DFT results

the Ca2AuP (331) surface (space group Fm-3m) was studied in r2SCAN meta-GGA, where its E_surf equals 0.70 J/m^2.
Within r2SCAN+rVV10, the Ba4CuGaN4 (001) surface (space group Cmmm) is found to have an E_surf of 0.55 J/m^2.
Within HSE06 hybrid DFT, Be2ClF7 (space group Ama2) is found to have a calculated bandgap energy of 5.71 eV.
Within r2SCAN meta-GGA, ScZr3N4 (space group Pm-3m) is found to have an electron-phonon resistivity at 300 K of 12.7 uOhm cm.
Within r2SCAN meta-GGA, BeP2 (space group C2/c) is found to have a volume per atom of 15.8 Å³ per atom.
Within r2SCAN+rVV10, Al2VS4 (space group P-3m1) (temperature: 300) (remark: without scattering by spins) is found to have a highest principal lattice thermal conductivity (LTC) at room temperature from an r2SCAN phonon BTE calculation of 32.29 W/m-K, a κL (avg., isotopically pure, 300 K, r2SCAN-BTE) of 22.89 W/m-K, a r2SCAN-BTE κl ∥ a at room temperature of 32.29 W/m-K, a lattice thermal conductivity along the b axis at room temperature (BTE, r2SCAN) of 32.29 W/m-K and a lattice contribution to the c-axis thermal conductivity at room temperature from Boltzmann transport theory at the r2SCAN level of 3.53 W/m-K.
ScNb2N2H (space group P-3m1) was studied in r2SCAN meta-GGA, where its G equals 136 GPa and its Young's modulus of elasticity equals 346 GPa.
Within DFT (PBEsol), MgAl2O4 spinel (temperature: 300) is found to have a lattice thermal conductivity along the most conductive direction at room temperature from the Boltzmann transport equation with PBEsol of 33.25 W/m-K, a directionally averaged isotopically pure lattice thermal conductivity κ_lat at room temperature from the Boltzmann transport equation with the PBEsol functional of 33.63 W/m-K, a proportion of heat-carrying phonon scattering caused by 4-phonon interactions at room temperature (Peierls-Boltzmann equation, DFT-PBEsol) of 2.8 %, a MFP above which phonons contribute half of κL at room temperature from the Boltzmann transport equation with PBEsol of 84.5 nm, an a-axis lattice thermal conductivity at room temperature (BTE, PBEsol) of 33.25 W/m-K and a PBEsol phonon thermal conductivity in the b direction at room temperature from Boltzmann transport theory of 33.25 W/m-K. In experiments on it, the thermal conductivity is 14.6 W/(m K) (spinel, 298 K).
Within r2SCAN+U, Ta2V4O9 (space group P321) is found to have a maximum magnetic moment on an individual atom of 2.13 μB, a magnetization of 0.00 T and a min(E_non-FM) − EFM of -185 meV per magnetic atom.
scheelite-type YAsO4 was studied in Boltzmann equation in r2SCAN, where its relative coherence contribution to the lattice thermal conductivity at room temperature (BTE, r2SCAN) equals 2.59 %, its κph anisotropy ratio (max/min, 300 K, r2SCAN-BTE) equals 1.47, its κ_lat along the lowest-conductivity axis (T = 300 K, BTE, r²SCAN) equals 8.86 W/m-K, its average relative linewidth ⟨Γ/ω⟩ at room temperature from the r2SCAN phonon Boltzmann equation equals 1.06 % and its orientation-averaged phonon thermal conductivity at room temperature from r²SCAN Boltzmann transport calculations equals 11.65 W/m-K.
Within r2SCAN meta-GGA, BeBO3 (space group P2_1/c) is found to have a density of 2.14 g cm⁻³, an energy relative to competing phases of 199 meV per atom and a cohesive energy Ec of 6.00 eV atom⁻¹.
NaInGeSe4 (space group I-4) was studied in DD-r2SCANH with spin-orbit coupling, where its calculated bandgap energy equals 3.06 eV.
Within r2SCAN meta-GGA, Fe2Co (space group P4/mmm) is found to have a density of 8.26 g cm⁻³, an energy relative to competing phases of 5 meV per atom, a cohesive energy Ec of 4.85 eV atom⁻¹ and a N(EF) of 0.45 per eV per atom.
Within a photodiode's simulation (drift-diffusion from r2SCAN and HSE06, with an input set by hand), CdSn2O5 (space group Cmcm) (wavelength: 355, thickness: 2000, diameter: 80, bias: 5, gap: HSE06, bands: semilocal, shift: 0.15) (remark: with an input set by hand) is found to have a photodiode 3 dB bandwidth of 6.21 GHz, a quantum efficiency η at λ = 355 nm of 99 %, a bandwidth-efficiency product (BEP) of 6.14 GHz and a saturation current density J_sat of 590.1 A/cm².
AlSbO4 (space group P2_1/c) was studied in Boltzmann equation in r2SCAN, where its relative coherence contribution to the lattice thermal conductivity at room temperature (BTE, r2SCAN) equals 1.13 %, its κph anisotropy ratio (max/min, 300 K, r2SCAN-BTE) equals 1.59, its κ_lat along the lowest-conductivity axis (T = 300 K, BTE, r²SCAN) equals 20.02 W/m-K, its average relative linewidth ⟨Γ/ω⟩ at room temperature from the r2SCAN phonon Boltzmann equation equals 0.89 % and its orientation-averaged phonon thermal conductivity at room temperature from r²SCAN Boltzmann transport calculations equals 24.36 W/m-K.
Within r2SCAN meta-GGA, Zr3RuOs2 (space group P-3m1) is found to have an electron-phonon resistivity at 300 K of 4.8 uOhm cm.
Te7S2 (space group C2) (temperature: 300) was studied in r2SCAN+rVV10, where its lattice contribution to the c-axis thermal conductivity at room temperature from Boltzmann transport theory at the r2SCAN level equals 1.46 W/m-K.
Sc2Nb4Zn (space group I4/mmm) was studied in DFT (PBEsol), where its volume per atom equals 18.3 Å³ per atom.
Within r2SCAN+U, MnPdPt2O6 (space group P2/m) is found to have a volume per atom of 11.5 Å³ per atom.
Within r2SCAN+rVV10, Cs3VTe4 (space group Pnma) is found to have a density of 4.53 g cm⁻³, an energy relative to competing phases of -8 meV per atom and a cohesive energy Ec of 3.15 eV atom⁻¹.
Within r2SCAN meta-GGA, HfW2O8 (space group Pma2) is found to have a heat of formation of -2.60 eV atom⁻¹.
Within r2SCAN+D4, Lu2GeI2 (space group R-3m) is found to have a B0 of 26 GPa.
TlPb2BiAsF5 (space group P3m1) was studied in HSE06 hybrid DFT, where its calculated bandgap energy equals 1.29 eV.
Within r2SCAN meta-GGA, YSc2Au6 (space group Immm) is found to have a density of 13.09 g cm⁻³, an energy relative to competing phases of 13 meV per atom, a cohesive energy Ec of 4.51 eV atom⁻¹ and a N(EF) of 0.35 per eV per atom.